DFT results

Within MACE-MPA-0 (machine-learned potential), tetragonal Sn4AuPd (P4/mmm) is found to have a lowest optical phonon at the zone centre (negative if imaginary) of 49.55 cm⁻¹.

Within r²SCAN, monoclinic CdAg2GeSeTe3 (Cm) is found to have a lowest optical phonon at the zone centre (negative if imaginary) of 26.99 cm⁻¹.

Within HSE12+SOC, trigonal cesium zirconium chloride (P-3m1) (under uniaxial strain of +0.5% in the [1-100] direction) is found to have a lowest optical phonon at the zone centre (negative if imaginary) of 35.08 cm⁻¹.

Within SevenNet-l3i5 (machine-learned potential), tetragonal NiRhCaSi2 (I-4m2) (under uniaxial strain of +1.2% in the [110] direction) is found to have a lowest optical phonon at the zone centre (negative if imaginary) of 135.4 cm⁻¹.

cubic AlCoCuTi (F-43m) (constrained to the TiIrCoAl lattice) was studied in PBEsol, where its lowest optical phonon at the zone centre (negative if imaginary) equals 102.4 cm⁻¹.

trigonal Sr3SeTe2 (P-3m1) was studied in r²SCAN, where its lowest optical phonon at the zone centre (negative if imaginary) equals 65.94 cm⁻¹, its mean lattice thermal conductivity at 300 K equals 5.850 W/(m K), its lattice thermal conductivity across the c axis at 300 K equals 5.599 W/(m K), its lattice thermal conductivity along the c axis at 300 K equals 6.353 W/(m K) and its mean lattice thermal conductivity at 300 K with a single isotope of each element equals 6.026 W/(m K).

monoclinic GeSiS2Se2 (C2) was studied in LDA, where its lowest optical phonon at the zone centre (negative if imaginary) equals 57.84 cm⁻¹.

CsRbAuF6 (Cm) (+2% biaxial strain in the (010) plane) was studied in PBEsol, where its lowest optical phonon at the zone centre (negative if imaginary) equals 49.16 cm⁻¹.

tetragonal TiCu2Au2S4 (I-42m) was studied in HISS, where its lowest optical phonon at the zone centre (negative if imaginary) equals -38.73 cm⁻¹.

Within PBEsol, orthorhombic Al4Cu2Rh (Cmmm) is found to have a lowest optical phonon at the zone centre (negative if imaginary) of 100.4 cm⁻¹, an electron-phonon coupling constant λ of 0.216 and an electrons' mean free path at 300 K of 20.69 nm.

Within r²SCAN, tetragonal BiTl3S4 (I4/mmm) is found to have a lowest optical phonon at the zone centre (negative if imaginary) of -91.28 cm⁻¹.

rhombohedral Cd4SSeTe2 (R-3m) (1.5 GPa) was studied in r²SCAN, where its lowest optical phonon at the zone centre (negative if imaginary) equals 37.15 cm⁻¹.